Computed values

| compound | case | functional | remark | result |
|---|---|---|---|---|
| amorphous In-Ga-Zn oxide (In:Ga:Zn = 2:1:3) | In atom (bonded to 5 O; 2.91 Å from the defect) at interstitial H (charge +1; as a hydroxyl; nearest metals Ga at 2.5 Å, In at 2.5 Å, Ga at 2.8 Å, Zn at 2.9 Å and In at 2.9 Å) | r²SCAN | such values missed their lab check, which had only other elements; a learned potential made the glass; the sign means little, as η is near 1 | quadrupole coupling constant C_Q of ¹¹⁵In 279 MHz; quadrupole asymmetry parameter η 0.90 |
| amorphous indium gallium oxide with an atomic In:Ga ratio of 2:1 | In atom (bonded to 5 O at 2.07 to 2.25 Å), melt-quench model no. 4, without defects | LAK on r²SCAN geometries | such values missed their lab check, which had only other elements; a learned potential made the glass | quadrupole coupling constant C_Q of ¹¹⁵In -265 MHz |
| non-crystalline In–Ga–Zn oxide with [In]:[Ga]:[Zn] = 3:1:1 | In atom (bonded to 5 O and 1 H; to 5 O without the defect; 1.93 Å from the defect) at an O vacancy with one H 3.9 Å away (charge +1; as H on metal; the missing O was bonded to 1 In and 3 Zn; the metals nearest to the vacant site are Zn at 2.0 Å, Zn at 2.1 Å, Zn at 2.4 Å, In at 2.5 Å and In at 3.0 Å) | r²SCAN | such values missed their lab check, which had only other elements; a learned potential made the glass | quadrupole coupling constant C_Q of ¹¹⁵In 262 MHz; quadrupole asymmetry parameter η 0.41 |
| amorphous indium zinc oxide with an atomic In:Zn ratio of 1:1 | In atom (bonded to 5 O at 2.07 to 2.24 Å), melt-quench model no. 6, without defects | LAK on r²SCAN geometries | such values missed their lab check, which had only other elements; a learned potential made the glass | quadrupole coupling constant C_Q of ¹¹⁵In -166 MHz |
| amorphous In-Ga-Zn oxide (In:Ga:Zn = 3:2:1) | In atom (bonded to 6 O; 3.77 Å from the defect) at interstitial H (charge +1; as a hydroxyl; nearest metals Ga at 2.4 Å, In at 2.6 Å, Ga at 2.7 Å, Ga at 2.7 Å and In at 3.2 Å) | r²SCAN | such values missed their lab check, which had only other elements; a learned potential made the glass | quadrupole coupling constant C_Q of ¹¹⁵In -261 MHz; quadrupole asymmetry parameter η 0.59 |
| non-crystalline In–Ga–Zn oxide with [In]:[Ga]:[Zn] = 5:1:3 | In atom (bonded to 5 O and 1 H; to 6 O without the defect; 2.04 Å from the defect) at an O vacancy holding one H (charge +1; as H on metal; the missing O was bonded to 4 In; nearest metals In at 2.0 Å, In at 2.0 Å, In at 2.3 Å, In at 3.6 Å and In at 3.6 Å) | LAK on r²SCAN geometries | such values missed their lab check, which had only other elements; a learned potential made the glass | quadrupole coupling constant C_Q of ¹¹⁵In -171 MHz |
| non-crystalline In–Ga–Zn oxide with [In]:[Ga]:[Zn] = 10:1:1 | In atom (bonded to 6 O; 3.31 Å from the defect) at an O vacancy with one H 3.1 Å away (charge -1; as H on metal; the missing O was bonded to 4 In; the metals nearest to the vacant site are In at 1.7 Å, In at 1.9 Å, In at 2.2 Å, In at 3.1 Å and In at 3.7 Å) | LAK on r²SCAN geometries | such values missed their lab check, which had only other elements; a learned potential made the glass; it may ionize in a larger cell; metals trap two of the electrons, and in HSE06 such forms are almost never as stable as charge +1 | quadrupole coupling constant C_Q of ¹¹⁵In 154 MHz |
| non-crystalline In–Ga–Zn oxide with [In]:[Ga]:[Zn] = 2:1:2 | In atom (with a share of the trapped electrons; neighbours O at 2.10, 2.15, 2.32 and 2.49 Å; nearest metal Zn at 2.54 Å; 1.97 Å from the defect) at an O vacancy with one H 2.2 Å away (charge -1; as H on metal; the missing O was bonded to 2 In and 1 Zn; the metals nearest to the vacant site are Zn at 1.7 Å, In at 2.0 Å, In at 2.4 Å, Zn at 2.9 Å and Ga at 3.5 Å) | HSE06 on r²SCAN geometries | such values missed their lab check, which had only other elements; a learned potential made the glass; metals trap two of the electrons, and in HSE06 such forms are almost never as stable as charge +1 | quadrupole coupling constant C_Q of ¹¹⁵In -476 MHz; quadrupole asymmetry parameter η 0.43 |
| non-crystalline In–Ga–Zn oxide with [In]:[Ga]:[Zn] = 2:1:1 | In atom (bonded to 7 O at 2.13 to 2.62 Å), melt-quench model no. 8, without defects | r²SCAN with semicore states | such values missed their lab check, which had only other elements; a learned potential made the glass | quadrupole coupling constant C_Q of ¹¹⁵In -165 MHz |
| amorphous In-Ga-Zn oxide (In:Ga:Zn = 5:1:6) | In atom (bonded to 6 O; 3.97 Å from the defect) at interstitial H (charge -1; as H on metal; nearest metals Zn at 1.7 Å, Zn at 1.9 Å, In at 2.3 Å, Zn at 2.5 Å and Zn at 3.1 Å) | HSE06 on r²SCAN geometries | such values missed their lab check, which had only other elements; a learned potential made the glass; usually not the lowest form at this charge; includes a lasting rearrangement of the glass | quadrupole coupling constant C_Q of ¹¹⁵In 160 MHz |
| amorphous indium gallium oxide with an atomic In:Ga ratio of 1:1 | In atom (with a share of the trapped electrons; neighbours O at 2.05, 2.10 and 2.13 Å; nearest metal In at 2.75 Å; 1.56 Å from the defect) at an O vacancy with one H 2.5 Å away (charge -1; as H on metal; the missing O was bonded to 3 In; the metals nearest to the vacant site are In at 1.6 Å, In at 1.9 Å, In at 2.2 Å, Ga at 3.2 Å and In at 3.5 Å) | LAK on r²SCAN geometries | such values missed their lab check, which had only other elements; a learned potential made the glass; metals trap two of the electrons, and in HSE06 such forms are almost never as stable as charge +1 | quadrupole coupling constant C_Q of ¹¹⁵In -271 MHz; quadrupole asymmetry parameter η 0.55 |
| amorphous indium zinc oxide with an atomic In:Zn ratio of 2:1 | In atom (bonded to 5 O at 2.08 to 2.19 Å), melt-quench model no. 8, without defects | LAK on r²SCAN geometries | such values missed their lab check, which had only other elements; a learned potential made the glass | quadrupole coupling constant C_Q of ¹¹⁵In -159 MHz |
| non-crystalline In–Ga–Zn oxide with [In]:[Ga]:[Zn] = 1:4:1 | In atom (bonded to 6 O; 2.26 Å from the defect) at an O vacancy holding one H (charge -1; as H on metal; the missing O was bonded to 1 In, 2 Ga and 1 Zn; nearest metals Ga at 1.7 Å, Zn at 2.1 Å, In at 2.3 Å, Ga at 2.6 Å and Ga at 3.4 Å) | r²SCAN | such values missed their lab check, which had only other elements; a learned potential made the glass; metals trap two of the electrons, and in HSE06 such forms are almost never as stable as charge +1; includes a lasting rearrangement of the glass | quadrupole coupling constant C_Q of ¹¹⁵In 150 MHz; quadrupole asymmetry parameter η 0.64 |
| amorphous indium gallium oxide with an atomic In:Ga ratio of 1:2 | In atom (bonded to 5 O; 3.99 Å from the defect) at an O vacancy holding one H (charge +1; as H on metal; the missing O was bonded to 3 Ga; nearest metals Ga at 1.6 Å, Ga at 2.8 Å, Ga at 2.9 Å, In at 3.1 Å and Ga at 3.5 Å) | LAK on r²SCAN geometries | such values missed their lab check, which had only other elements; a learned potential made the glass; the sign means little, as η is near 1 | quadrupole coupling constant C_Q of ¹¹⁵In 300 MHz |
| non-crystalline In–Ga–Zn oxide with [In]:[Ga]:[Zn] = 1:1:4 | In atom (bonded to 4 O; to 5 O without the defect; 3.25 Å from the defect) at an O vacancy holding one H (charge -1; as H on metal; the missing O was bonded to 1 Ga and 2 Zn; nearest metals Zn at 1.4 Å, Ga at 1.8 Å, Zn at 2.0 Å, Zn at 3.4 Å and In at 3.6 Å) | LAK on r²SCAN geometries | such values missed their lab check, which had only other elements; a learned potential made the glass; it may ionize in a larger cell; metals trap two of the electrons, and in HSE06 such forms are almost never as stable as charge +1 | quadrupole coupling constant C_Q of ¹¹⁵In 210 MHz |
| amorphous indium zinc oxide with an atomic In:Zn ratio of 1:2 | In atom (bonded to 4 O at 2.05 to 2.23 Å), melt-quench model no. 5, without defects | LAK on r²SCAN geometries | such values missed their lab check, which had only other elements; a learned potential made the glass | quadrupole coupling constant C_Q of ¹¹⁵In 252 MHz |
| non-crystalline In–Ga–Zn oxide with [In]:[Ga]:[Zn] = 4:1:1 | In atom (neighbours O at 2.12, 2.13, 2.15, 2.16 and 2.19 Å; H at 1.94 Å; nearest metal In at 2.98 Å; 1.94 Å from the defect) at an O vacancy holding one H (charge +1; as H on metal; the missing O was bonded to 4 In; nearest metals In at 2.1 Å, In at 2.3 Å, In at 2.5 Å, In at 2.6 Å and Ga at 3.3 Å) | HSE06 on r²SCAN geometries | such values missed their lab check, which had only other elements; a learned potential made the glass | quadrupole coupling constant C_Q of ¹¹⁵In -114 MHz; quadrupole asymmetry parameter η 0.79 |
| amorphous indium zinc oxide with an atomic In:Zn ratio of 5:1 | In atom (bonded to 6 O at 2.09 to 2.38 Å), melt-quench model no. 6, without defects | r²SCAN with semicore states | such values missed their lab check, which had only other elements; a learned potential made the glass | quadrupole coupling constant C_Q of ¹¹⁵In 307 MHz |
| amorphous indium gallium oxide with an atomic In:Ga ratio of 3:1 | In atom (bonded to 5 O; 2.59 Å from the defect) at interstitial H (charge +1; as a hydroxyl; nearest metals In at 2.4 Å, In at 2.6 Å, Ga at 2.8 Å, In at 2.8 Å and In at 3.0 Å) | LAK on r²SCAN geometries | such values missed their lab check, which had only other elements; a learned potential made the glass; includes a lasting rearrangement of the glass | quadrupole coupling constant C_Q of ¹¹⁵In -176 MHz |
| amorphous In-Ga-Zn oxide (In:Ga:Zn = 2:3:1) | In atom (bonded to 5 O at 2.05 to 2.11 Å), defect-free, quenched sample 6 | LAK on r²SCAN geometries | such values missed their lab check, which had only other elements; a learned potential made the glass | quadrupole coupling constant C_Q of ¹¹⁵In 198 MHz |
| amorphous InGaZnO4 cooled from the melt at 3 K/ps | In atom (neighbours O at 2.02, 2.02, 2.07 and 2.16 Å; nearest metal Ga at 2.99 Å; 2.36 Å from the defect) at an O vacancy (charge +2; the missing O was bonded to 2 In, 1 Ga and 1 Zn; nearest metals Zn at 2.3 Å, Ga at 2.3 Å, In at 2.4 Å, In at 2.4 Å and Zn at 3.7 Å) | r²SCAN | such values missed their lab check, which had only other elements; a learned potential made the glass | quadrupole coupling constant C_Q of ¹¹⁵In 440 MHz; quadrupole asymmetry parameter η 0.27 |
| am-In2O3 | In atom (bonded to 5 O; 3.24 Å from the defect) at interstitial H (charge +1; as a hydroxyl; nearest metals In at 2.4 Å, In at 2.6 Å, In at 2.7 Å, In at 2.9 Å and In at 3.0 Å) | HSE06 on r²SCAN geometries | such values missed their lab check, which had only other elements; a learned potential made the glass | quadrupole coupling constant C_Q of ¹¹⁵In 209 MHz |
| amorphous indium zinc oxide with an atomic In:Zn ratio of 1:3 | In atom (with a share of the trapped electrons; neighbours O at 2.13, 2.16 and 2.18 Å; nearest metal Zn at 2.53 Å; 2.2 Å from the defect) at an O vacancy holding one H (charge -1; as H on metal; the missing O was bonded to 2 In and 2 Zn; nearest metals Zn at 2.1 Å, In at 2.2 Å, In at 2.3 Å, Zn at 2.8 Å and Zn at 3.0 Å) | HSE06 on r²SCAN geometries | such values missed their lab check, which had only other elements; a learned potential made the glass; it may ionize in a larger cell; metals trap two of the electrons, and in HSE06 such forms are almost never as stable as charge +1 | quadrupole coupling constant C_Q of ¹¹⁵In -422 MHz; quadrupole asymmetry parameter η 0.41 |
| amorphous indium zinc oxide with an atomic In:Zn ratio of 1:5 | In atom (bonded to 5 O; 2.20 Å from the defect) at an O vacancy (charge +2; the missing O was bonded to 2 In and 2 Zn; nearest metals In at 2.2 Å, Zn at 2.2 Å, In at 2.4 Å, Zn at 2.5 Å and Zn at 3.2 Å) | r²SCAN | such values missed their lab check, which had only other elements; a learned potential made the glass; the structure isn't a minimum in HSE06; the sign means little, as η is near 1 | quadrupole coupling constant C_Q of ¹¹⁵In -218 MHz; quadrupole asymmetry parameter η 0.91 |